First-principles data

Formula, Case, Functional, Remark, Result
(110) surface of molybdenum carrying 3.6 Cl per nm² on the terrace, "etch step *MoCl4 + *Cl → MoCl5(g) (the Mo is an adatom, and takes Cl from the terrace), simulation cell with a 1.12 nm² cross-section parallel to the surface", r2SCAN+rVV10, not checked against measurements; the open-shell product is less sure, reaction energy (to the separated products) 7.88 eV
carbon-depositing step CCCC* → CCC* + C* on the (10-15) face of ruthenium, -, rev-vdW-DF2, not checked against measurements, reaction energy (each species adsorbed separately) -0.07 eV